Simulation summary

Within DFT (PBE), triclinic Cu$_2$In$_2$STe$_2$Se (P1, #1) is found to have an alloy formation enthalpy from the C2 parent compounds Cu$_2$In$_2$SSe$_3$ and Cu$_2$In$_2$STe$_3$ of 2.903 meV/atom.